Calculations on LaAuZn2In [I-4m2] with r2SCAN yield an interband ε2 (3 eV) of 9.9 and an interband ε2 (5 eV) of 7.8.
With r2SCAN+rVV10 shifted to the HSE06 gap, we obtain for IrBr2Cl6 [C2/c] a refractive index at 589 nm (at 4° from a) of 1.87, a refractive index at 589 nm (along b) of 2.46 and a refractive index at 589 nm (nearly perpendicular to the ab plane) of 2.64.